{"formula": "Sc6Ru5", "sg": "Immm", "xc": "AM05", "theoretical VBM–CBM gap [eV]": 0.00}
{"formula": "Sc₂ZnAl₂ (100)", "sg": "#127", "case": "d_slab = 6.5 Å", "xc": "HSE", "theoretical VBM–CBM gap [eV]": 0.00}
{"formula": "MoIr", "sg": "P4/mmm", "xc": "HSE", "theoretical VBM–CBM gap [eV]": 0.00, "lab value": "MoIr (Pmma): band gap = 0 eV (a metal, no gap)"}
{"formula": "RbNbS₃ (010)", "sg": "#36", "case": "d_slab = 12.2 Å", "xc": "r²SCAN", "remark": "doubtful: so small a gap may close between the k-points", "theoretical VBM–CBM gap [eV]": 0.05}
{"formula": "NbNi", "sg": "P4/mmm", "xc": "WC", "theoretical VBM–CBM gap [eV]": 0.00}
{"formula": "CoPtNi₂Si₅", "sg": "#156", "xc": "TASK", "theoretical VBM–CBM gap [eV]": 0.00}
{"formula": "Mn4NiPd3", "sg": "I4/mmm", "xc": "PBEsol+DMFT", "remark": "not the ground state", "theoretical VBM–CBM gap [eV]": 0.00}
{"formula": "Rb₂LiCrI₆ (101̄0)", "sg": "#164", "case": "d_slab = 13.6 Å", "xc": "HSE", "theoretical VBM–CBM gap [eV]": 2.07}
{"formula": "WCo₄Al (101̄0)", "sg": "#164", "case": "d_slab = 12.0 Å", "xc": "WC", "theoretical VBM–CBM gap [eV]": 0.00}
{"formula": "Al2Ge2O7", "sg": "P21/c", "case": "(010) surface, 9.6 Å film", "xc": "HSE", "theoretical VBM–CBM gap [eV]": 4.80}
{"formula": "Ca3Mg2In2", "sg": "Immm", "xc": "BLYP", "theoretical VBM–CBM gap [eV]": 0.00}
{"formula": "W₅Ag (100)", "sg": "#65", "case": "d_slab = 9.1 Å", "xc": "GGA-PBEsol", "theoretical VBM–CBM gap [eV]": 0.00}
{"formula": "MgTl2SiTe3Se", "sg": "Cm", "xc": "HSEsol", "theoretical VBM–CBM gap [eV]": 1.06}
{"formula": "dehydroxylated pyrophyllite (Al₂Si₄O₁₁)", "sg": "#2", "case": "two-dimensional structure, 1 layer thick", "xc": "HSE06+D3", "theoretical VBM–CBM gap [eV]": 6.29}
{"formula": "ScAlGe", "sg": "P4/nmm", "case": "(100) surface, 3.9 Å film", "xc": "GGA-PBEsol", "theoretical VBM–CBM gap [eV]": 0.00}
{"formula": "Mn₃Ge (101̄1)", "sg": "#194", "case": "d_slab = 12.0 Å", "xc": "HSE", "theoretical VBM–CBM gap [eV]": 0.00, "lab value": "bulk Mn3Ge (phase not stated): band gap = 0 eV (a metal, no gap)"}
{"formula": "SnAs", "sg": "P63/mmc", "case": "(10-10) surface, 10.3 Å film", "xc": "HISS", "theoretical VBM–CBM gap [eV]": 0.00}
{"formula": "CaSc4Zn5", "sg": "P4/mmm", "case": "(101) surface, 9.9 Å film", "xc": "HISS", "theoretical VBM–CBM gap [eV]": 0.00}
{"formula": "Cs3Cl2Br", "sg": "P-3m1", "case": "(11-20) surface, 9.9 Å film", "xc": "HSE06@PBE", "theoretical VBM–CBM gap [eV]": 5.00}
{"formula": "HfTi₄N₅ (110)", "sg": "#139", "case": "d_slab = 8.6 Å", "xc": "HSE", "theoretical VBM–CBM gap [eV]": 0.00}
{"formula": "RbMgMnCl₆ (100)", "sg": "#5", "case": "d_slab = 6.5 Å", "xc": "HSE", "theoretical VBM–CBM gap [eV]": 2.16}
{"formula": "Y2Sn3Si", "sg": "C2221", "xc": "r²SCAN", "theoretical VBM–CBM gap [eV]": 0.00}
{"formula": "V₅Ir (010)", "sg": "#65", "case": "d_slab = 18.7 Å", "xc": "r²SCAN", "theoretical VBM–CBM gap [eV]": 0.00}
{"formula": "In8Al4P6Sb5As", "sg": "Cm", "xc": "r²SCAN", "theoretical VBM–CBM gap [eV]": 0.00}
{"formula": "CaAu2In", "sg": "P63/mmc", "case": "(10-10) surface, 4.1 Å film", "xc": "HSE", "theoretical VBM–CBM gap [eV]": 0.00}
{"formula": "CrSCl", "sg": "P3m1", "case": "sheet, 3 layers", "xc": "GW (G₀W₀@r²SCAN)", "theoretical VBM–CBM gap [eV]": 2.02}
{"formula": "Ba₂As (100)", "sg": "#139", "case": "d_slab = 9.8 Å", "xc": "HSEsol", "theoretical VBM–CBM gap [eV]": 0.00}
{"formula": "Cd₂OS (110)", "sg": "#122", "case": "d_slab = 5.8 Å", "xc": "vdW-DF3-opt1", "theoretical VBM–CBM gap [eV]": 1.16}
{"formula": "CaRhZn₂", "sg": "#63", "xc": "DFT-LDA", "theoretical VBM–CBM gap [eV]": 0.00}
{"formula": "PtIn₄ (101)", "sg": "#125", "case": "d_slab = 8.5 Å", "xc": "r²SCAN", "theoretical VBM–CBM gap [eV]": 0.00}
{"formula": "zircon-type holmium phosphate (110)", "case": "d_slab = 4.9 Å", "xc": "r²SCAN+SOC", "theoretical VBM–CBM gap [eV]": 2.61}
{"formula": "Mn3Fe2Co2", "sg": "R-3m", "case": "(11-20) surface, 6.1 Å film", "xc": "GGA-PBEsol", "remark": "doubtful", "theoretical VBM–CBM gap [eV]": 0.00}